compound & space group & functional & remark & energy of mixing from SrGaAlTe4 and SrGaAlS4 in the P4/nbm structure [meV/atom] \\
\hline
triclinic Al2 Ga2 S3 Sr2 Te5 & P1, #1 & HSE & doubtful: it includes the strain energy of another functional's geometry & 37.80 \\